We ran HISS on oxygen vacancy in amorphous mixed Ga–Zn oxide, metal ratio Ga:Zn = 1:1 (162-atom supercell, sample 4) (remark: a learned potential made the glass; not checked against measurements; corrected for the glass's own relaxation) and found that its long-range migration barrier from the deepest site (charge +2) is 2.27 eV.

We ran HSE on H_i defect in amorphous In-Ga-Zn oxide, cation ratio In:Ga:Zn = 3:1:2 (168-atom supercell, sample 3) (remark: a learned potential made the glass; the activation energy is too high, to judge by measurements; corrected for the glass's own relaxation) and found that its long-range migration barrier from the deepest site (charge +1) is 1.38 eV.

When hydrogen interstitial in melt-quenched amorphous InGaZnO₄ (3 K/ps) (168-atom supercell, sample 2) is calculated with r²SCAN (remark: a learned potential made the glass; the activation energy is too high, to judge by measurements), the long-range migration barrier from the deepest site (charge +1) is 1.32 eV.

We ran DD-PBE0 on H_i defect in amorphous In-Ga-Zn oxide, cation ratio In:Ga:Zn = 3:2:1 (174-atom supercell, sample 3) (remark: a learned potential made the glass; the activation energy is too high, to judge by measurements) and found that its long-range migration barrier from the deepest site (charge +1) is 1.48 eV.

When oxygen vacancy in amorphous In₂O₃ (180-atom supercell, sample 4) is calculated with DD-PBE0 (remark: a learned potential made the glass; not checked against measurements; the highest saddle's energy is only estimated), the long-range migration barrier from the deepest site (charge +2) is 1.17 eV.

We ran HISS on V_O defect in amorphous In-Ga-Zn oxide, In/Ga/Zn = 2/1/1 (171-atom supercell, sample 6) (remark: a learned potential made the glass; not checked against measurements) and found that its long-range migration barrier from the deepest site (charge +2) is 1.40 eV.

We ran DD-PBE0 on H_i defect in amorphous In-Ga-Zn oxide, cation ratio In:Ga:Zn = 1:3:2 (168-atom supercell, sample 6) (remark: a learned potential made the glass; the activation energy is too high, to judge by measurements) and found that its long-range migration barrier from the deepest site (charge +1) is 1.22 eV.

We ran HSE06 (relaxed in HSE06) on H at an interstitial site in amorphous In-Zn oxide (In:Zn = 1:1 at. ratio) (162-atom supercell, sample 5) (remark: a learned potential made the glass; the activation energy is too high, to judge by measurements) and found that its long-range migration barrier from the deepest site (charge +1) is 1.37 eV.

We ran HISS on H_i defect in amorphous In-Ga-Zn oxide, cation ratio In:Ga:Zn = 1:4:1 (174-atom supercell, sample 3) (remark: a learned potential made the glass; the activation energy is too high, to judge by measurements) and found that its long-range migration barrier from the deepest site (charge +1) is 1.44 eV.

We ran HISS on V_O defect in amorphous In-Ga-Zn oxide, In/Ga/Zn = 1/2/1 (171-atom supercell, sample 3) (remark: a learned potential made the glass; not checked against measurements; the highest saddle's energy is only estimated; corrected for the glass's own relaxation) and found that its long-range migration barrier from the deepest site (charge +2) is 1.77 eV.

When H_i defect in amorphous In-Ga-Zn oxide, cation ratio In:Ga:Zn = 1:1:2 (162-atom supercell, sample 8) is calculated with DD-PBE0 (remark: a learned potential made the glass; the activation energy is too high, to judge by measurements), the long-range migration barrier from the deepest site (charge +1) is 1.13 eV.